Calculated properties

Formula, Symmetry, System, Theory, Mean of the two principal surface stresses (tension positive) [N/m]
Ba2Cu2IrO6 (10-11) surface, R-3m, "outermost layer Cu, subsurface BaO3", r²SCAN, -1.2
BiRuO4 (11-1) surface, C2/c, "outermost layer O, subsurface a half-occupied layer of Bi and O", r²SCAN, -0.4
stannite Cu2HgGeTe4, I-42m, "(001) surface, ending in half a plane of Cu over 2 Te", r²SCAN+rVV10, 0.2
Sc3VO6 (10-11) surface, R-3, "outermost layer a half-occupied layer of V, subsurface O", r²SCAN+U, 0.5
LaCuSn, P63/mmc, "(10-12) surface, ending in CuSn over 2 La", r²SCAN, 1.3
CoPdP (100) surface, P4/nmm, "outermost layer CoPdP, subsurface CoPdP", r²SCAN, 1.6
Ca2Pt2Ga, C2/c, "(110) surface, ending in Ca over Pt", r²SCAN, 0.9
In2(C2O4)(SeO3)2·4H2O (001) surface, P-1, "outermost layer O, subsurface O and H", r²SCAN+rVV10, 0.5
IrO3, R-3c, "(10-11) surface, ending in half a plane of O over O and Ir", r²SCAN, -0.9
GeV2O6 (001) surface, P-1, "outermost layer O, subsurface V", r²SCAN, 0.9
theta-CuAl2, I4/mcm, "(100) surface, ending in half a plane of Cu over Al", r²SCAN, 0.2
SrZnTi2O6 (001) surface, C2/c, "outermost layer a half-occupied layer of O, subsurface a half-occupied layer of O, Ti, O, SrZn, O, Ti, 2 O, 2 O and Ti", r²SCAN, 0.7
Sc5Ir4Si10 (100) surface, P4/mbm, "outermost layer a half-occupied layer of ScSi2, subsurface Ir", r²SCAN, 1.5
AgPS (010) surface, Pnma, "outermost layer AgPS, subsurface AgPS", r²SCAN, 0.7
Zr2Ir (110) surface, I4/mcm, "outermost layer a half-occupied layer of Zr, subsurface Zr", r²SCAN, 1.5
PdRhO2 delafossite (10-11) surface, -, "outermost layer a half-occupied layer of Pd, subsurface O", r²SCAN, 1.2
CrB4 (110) surface, Immm, "outermost layer 2 B, subsurface Cr", r²SCAN, 0.1
ScGe (111) surface, Cmcm, "outermost layer Ge, subsurface Sc", r²SCAN, 1.7
GdAl (001) surface, Cmcm, "outermost layer a half-occupied layer of Al, subsurface Gd2Al", r²SCAN, 0.3
La6Ir3Au2, C2/m, "(10-1) surface, ending in La over 2 La", r²SCAN, 0.8
YPt2 (100) surface, Fd-3m, "outermost layer a half-occupied layer of Y, subsurface 2 Pt", r²SCAN, 1.2
β-Fe2O(PO4), I41/amd, "(110) surface, ending in half a plane of Fe2O4 over OP, Fe2O4 and OP, pattern: 2 of 2 that end so", r²SCAN, 0.2
BaZn2Si2 (103) surface, I4/mmm, "outermost layer Zn, subsurface Si", r²SCAN, 1.6
L12 LiAl3 (111) surface, -, "outermost layer LiAl3, subsurface LiAl3", r²SCAN, 1.3